Computed values

r2SCAN meta-GGA predicts that Zr(AsO4)F (C2/m, no. 12) has a VB1–VB2 splitting of 0.03 eV.